First-principles data

## K2MgF4 in I4/mmm
r2SCAN results
cell volume per atom: 14.7 A^3/atom

## Pt<sub>7</sub>Sc<sub>4</sub>Si<sub>2</sub> in Pbam
r2SCAN results
cell volume per atom: 16.2 A^3/atom

## Ba<sub>3</sub>Br<sub>4</sub>Cl<sub>2</sub> in P1
r2SCAN results
cell volume per atom: 32.6 A^3/atom

## AsS2 in P21
r2SCAN+rVV10 results
cell volume per atom: 22.7 A^3/atom